Calculated properties

Calculations on the tantalum vanadium carbide Ta₂VC₃ [Immm, #71] ((001) plane strained biaxially by -2.4%) with DFT-r2SCAN yield a volume of 10.2 Å³ per atom.

With PBE+U, we obtain for the gadolinium rhodium boride Gd₂Rh₅B₄ [Fmmm, #69] a largest spin moment on one atom of 6.960 μB.